Within RPBE, Ru at the Σ5 (210)[001] symmetric tilt grain boundary in bcc Mo (segregant areal density 1.13 nm^-2) (remark: the same calculation in r2SCAN missed its lab check) is found to have an E_seg at the most stable site (reference: most stable site in bulk Mo, negative = bound) of -0.90 eV.